DFT results

[r2SCAN] InP: the InP(110) surface with 2 O, 1 Si and 2 H added, structure e77960: energy from the start = -3.96 eV
[r2SCAN] Si: silicon with 2 C and 1 F added, structure cbd2f6: energy from the start = -0.73 eV
[r2SCAN] SiC: 4H-SiC with 2 Al, 1 C and 1 N added, and 2 Si removed, in charge state −2, structure 21e48a: energy from the start = -4.77 eV
[PBEsol] C: diamond with 1 N, 2 Si and 1 H added, and 4 C removed, in charge state −1, structure b5e097: energy from the start = 0.13 eV
[PBEsol] InSe: monolayer InSe with 2 O and 1 H added, and 1 In and 1 Se removed, structure 38bb87: energy from the start = -2.41 eV
[PBEsol] GaN: GaN with 2 Ga and 1 Mg added, in charge state +2, structure 30cc0e: energy from the start = -0.78 eV
[PBEsol] HfO2: monoclinic HfO2 with 1 O and 4 H added, in charge state +2, structure bfb0ff: energy from the start = -0.28 eV
[r2SCAN] SiO2: α-quartz with 3 C added, structure 59b8ef: energy from the start = -6.58 eV